FeCo2PtB4 (Pm), on the lattice of FeCo2NiB4
functional: DFT (PBEsol)
mean distance to the nearest neighbour: 1.933 Å
mean distance from the Pt site to its 7 nearest neighbours: 2.180 Å

InN3Y2 (P-3m1, trigonal), at the lattice parameters of Sc2InN3
functional: DFT (PBEsol)
mean distance to the nearest neighbour: 2.257 Å
mean distance from the Y site to its 6 nearest neighbours: 2.281 Å

ordered Sn0.375Si0.125Ge0.5 (Cm, monoclinic), +1% (001) biaxial strain, out-of-plane dimension fixed
functional: DFT (PBE)
mean distance to the nearest neighbour: 2.560 Å
shortest distance from Sn to its first shell of neighbours: 2.624 Å
longest distance from Sn to its first shell of neighbours: 2.826 Å

ordered Cd2Ge0.5Si0.5O4 (I-4, tetragonal), at the lattice parameters of Zn4GeSiO8
functional: DFT (PBEsol)
mean distance to the nearest neighbour: 1.803 Å
mean distance from the Cd site to its 4 nearest neighbours: 2.113 Å

HfO8SiZr2 (Amm2, orthorhombic), at the lattice parameters of HfZr2TiO8
functional: DFT (PBE)
mean distance to the nearest neighbour: 1.954 Å
mean distance from the Si site to its 4 nearest neighbours: 1.861 Å

AlCuIr (P3m1, trigonal), at the lattice parameters of CoCuAl
functional: DFT (PBEsol)
mean distance to the nearest neighbour: 2.457 Å
mean distance from the Ir site to its 12 nearest neighbours: 2.585 Å

GaIn2P3 (Imm2, orthorhombic), at the lattice parameters of In2GaAs3
functional: DFT (PBEsol)
mean distance to the nearest neighbour: 2.511 Å
mean distance from the P site to its 4 nearest neighbours: 2.577 Å

BePbSTe (R3m, rhombohedral), uniaxial [11-20] strain of +2.4%, laterally clamped
functional: rev-vdW-DF2
mean distance to the nearest neighbour: 2.380 Å
shortest distance from Pb to its first shell of neighbours: 2.826 Å
longest distance from Pb to its first shell of neighbours: 2.826 Å

B2N3Sb (R32, rhombohedral), at the lattice parameters of AlB2N3
functional: rVV10
mean distance to the nearest neighbour: 1.562 Å
mean distance from the Sb site to its 3 nearest neighbours: 1.958 Å

FeIrNi2 (Pmm2), +1.5% uniaxial strain along [010], other dimensions held
functional: DFT (PBE)
mean distance to the nearest neighbour: 2.532 Å
shortest distance from Ir to its first shell of neighbours: 2.565 Å
longest distance from Ir to its first shell of neighbours: 2.678 Å

RbS2Y (R-3m, rhombohedral), +2% (11-20) biaxial strain, out-of-plane dimension fixed
functional: DFT (PBE)
mean distance to the nearest neighbour: 2.943 Å
shortest distance from S to its first shell of neighbours: 2.791 Å
longest distance from S to its first shell of neighbours: 2.816 Å

B2InMn2 (Cmmm, orthorhombic), [001], [100] shear strain component = +3.6%
functional: DFT (PBEsol)
mean distance to the nearest neighbour: 2.048 Å
shortest distance from In to its first shell of neighbours: 2.619 Å
longest distance from In to its first shell of neighbours: 2.879 Å